Simulation summary

crystal  space group  functional  incompressibility [GPa]
BaLaZn4  P6/mmm  PET-OMAD-S (machine-learned potential)  41
KHg2AlS4  I222  DFT (PBEsol)  25
Nb3MoRu2  Cmmm  PET-OMat-S (machine-learned potential)  223
ordered Sn0.25Si0.25Ge0.5Se2  C2  MACE-MPA-0 (machine-learned potential)  17